{"compound": "dried amorphous SiO2 surface with strained, exposed Si and a free OH density of 1.4 nm⁻²", "system": "C atom (in C6H10; bonded to 2 C, and to O of the surface) of reacted 3-hexyne (inserted into a surface Si-O bond), coverage 0.69 per nm²", "method": "r2SCAN ΔSCF on r2SCAN+rVV10 geometries", "remark": "not checked against measurements; one small patch, and a learned potential made the glass; the surface is metastable, as it has a lower form; other products may be lower", "core-level C 1s binding-energy shift (relative to C bonded to 2 C in gaseous hexyne) [eV]": 2.11, "initial-state part of the C 1s shift (relative to C bonded to 2 C in gaseous hexyne) [eV]": 3.20, "final-state (screening) part of the C 1s shift (relative to C bonded to 2 C in gaseous hexyne) [eV]": -1.09}